When the complex formed by a Cu interstitial and La on the Hf site in m-hafnium dioxide (charge +1, spin 1/2, about C1 symmetry, nucleus: Hf with 7 O at 2.05 to 2.23 Å and 1 Cu at 2.56 Å, 2.56 Å from the atom with the most spin) is calculated with HSE06 (remark: hardly checked against measurements for such a metal; the isotropic part lacks core polarization), the isotropic ¹⁷⁷Hf hyperfine coupling a is -5.51 MHz and the axial ¹⁷⁷Hf hyperfine coupling b (A∥ = a + 2b) is -0.28 MHz.
When the complex formed by a H interstitial and Ti on the Hf site in ordered Hf0.5Zr0.5O2 (space group Pc, no. 7) (polar orthorhombic phase, Hf and Zr in alternate (001) planes, charge -3, spin 1, about C1 symmetry, nucleus: Hf with 7 O at 2.06 to 2.23 Å, 3.47 Å from the atom with the most spin) is calculated with PBEsol on HSE06 geometries (remark: hardly checked against measurements for such a metal; the isotropic part lacks core polarization), the isotropic ¹⁷⁷Hf hyperfine coupling a is 8.04 MHz and the axial ¹⁷⁷Hf hyperfine coupling b (A∥ = a + 2b) is -0.23 MHz.